compound & case & method & remark & result \\
\hline
Si(100)-(2×1), with one F on each dimer atom & etch step (*O)2(*SiF)SiF + HF(g) → (*O)2SiF2 + *SiHF (HF breaking the Si-Si dimer bond; O inserted in two of its back bonds), 1.18 nm² cell & r2SCAN+rVV10 & its k-points omit Γ, so the gap may be too wide & highest occupied level of the slab (before the step, relative to vacuum) -6.78 eV; lowest unoccupied level of the slab (before the step, relative to vacuum) -5.24 eV \\
α-quartz SiO2(0001) with 9.7 geminal silanols per nm² & etch step (*O)SiF3 + COF2(g) → *OCOF + SiF4(g) (COF2 breaking the last Si-O back bond; once the site has reacted with 1 HF), 1.44 nm² cell & r2SCAN+rVV10 & - & highest occupied level of the slab (before the step, relative to vacuum) -8.18 eV; lowest unoccupied level of the slab (before the step, relative to vacuum) -1.92 eV; change in the cell's outward dipole (at the transition state, from the surface before the step) -0.30 e Å \\